DFT results

Formula & Space group & Method & Result \\
\hline
NiSbAs & Pmn21 & r²SCAN & total magnetic moment per atom 0.00 μ_B/atom \\
K$_3$Ag$_3$Bi$_2$ & #166 & r²SCAN+rVV10 & mass density 5.75 g cm⁻³; energy relative to competing phases 6 meV/atom; cohesion energy 2.48 eV atom⁻¹ \\